Computed values

Within RPA@r2SCAN, 2H-YCuO<sub>2</sub> is found to have an E<sub>f</sub> of -2.7 eV per atom.

Within r²SCAN, MgCdZnHgSe<sub>4</sub> in #6 (2 + 2 superlattice) is found to have an E<sub>f</sub> of -0.8 eV per atom.

V<sub>6</sub>GaIr in #210 (2 + 2 superlattice) was studied in PBEsol, where its E<sub>f</sub> equals -0.4 eV per atom.

Y<sub>3</sub>PSbAs in #123 (1 + 1 superlattice) was studied in PET-OMAD-S (machine-learned potential), where its E<sub>f</sub> equals -1.4 eV per atom.

Zr<sub>2</sub>C in #164 was studied in HSE06 (remark: doubtful: it includes the strain energy of another functional's geometry), where its E<sub>f</sub> equals -0.7 eV per atom.

NbMo<sub>2</sub>Co<sub>3</sub> in #187 was studied in PBEsol, where its E<sub>f</sub> equals 0.2 eV per atom.

ZrNb<sub>2</sub>N in #129 was studied in LAK, where its E<sub>f</sub> equals -0.9 eV per atom.

HfZrGe<sub>2</sub> in #26 (2 + 2 superlattice) was studied in HSE06, where its E<sub>f</sub> equals -0.8 eV per atom.

Within PBEsol, VFe<sub>2</sub>NiPt in #13 (2 + 2 superlattice) (remark: doubtful) is found to have an E<sub>f</sub> of -0.2 eV per atom.

BaSrCa<sub>2</sub>Ag<sub>2</sub> in #38 (1 + 1 superlattice) was studied in optPBE-vdW (remark: doubtful: it includes the strain energy of another functional's geometry), where its E<sub>f</sub> equals -0.2 eV per atom.

NbWS<sub>4</sub> in #166 (1 + 1 superlattice) was studied in rev-vdW-DF2, where its E<sub>f</sub> equals -0.9 eV per atom.

CdZn<sub>2</sub>SeTe<sub>2</sub> in #21 was studied in r²SCAN, where its E<sub>f</sub> equals -0.5 eV per atom.

Cu<sub>2</sub>Ni<sub>2</sub>InSb in #115 (2 + 2 superlattice) was studied in PBEsol, where its E<sub>f</sub> equals 0.0 eV per atom.

Hf2ZrSnS7Te in Cm (1 + 1 superlattice) was studied in r2SCAN+D3(BJ), where its E<sub>f</sub> equals -1.4 eV per atom.

W<sub>2</sub>C<sub>3</sub> in #63 was studied in r²SCAN, where its E<sub>f</sub> equals 0.9 eV per atom.

Within vdW-DF2, Li<sub>2</sub>RuIrNi<sub>2</sub>Ga<sub>2</sub> in #115 (1 + 1 superlattice) (remark: doubtful: it includes the strain energy of another functional's geometry) is found to have an E<sub>f</sub> of -0.2 eV per atom.

Within PBEsol, ZrNbC in #156 (3 + 3 superlattice) is found to have an E<sub>f</sub> of -0.6 eV per atom.

Within MACE-MPA-0 (machine-learned potential), YSe<sub>2</sub> in #71 is found to have an E<sub>f</sub> of -1.5 eV per atom.

Within PBEsol, MnCu<sub>4</sub>ZnAl<sub>2</sub> in #123 is found to have an E<sub>f</sub> of -0.1 eV per atom.

Within HSE06, RuPt<sub>4</sub>Au in #38 (remark: doubtful: it includes the strain energy of another functional's geometry) is found to have an E<sub>f</sub> of 0.2 eV per atom.

Within mBEEF, Hf<sub>2</sub>Ni<sub>8</sub>AgHg in #31 (2 + 2 superlattice) (remark: doubtful: it includes the strain energy of another functional's geometry) is found to have an E<sub>f</sub> of -0.3 eV per atom.

Within rMS-RPBEl, BeCu2SiSe2S2 in Amm2 (3 + 3 superlattice) (remark: doubtful: it includes the strain energy of another functional's geometry) is found to have an E<sub>f</sub> of -0.3 eV per atom.

Within PBEsol, ZnCdSb2P2 in Pm (1 + 1 superlattice) is found to have an E<sub>f</sub> of 0.2 eV per atom.

Within rev-vdW-DF2, TlF in #63 is found to have an E<sub>f</sub> of -1.8 eV per atom. In experiments on TlF (rhomb, Pbcm), the formation enthalpy is -325.5 kJ/mol (298 K).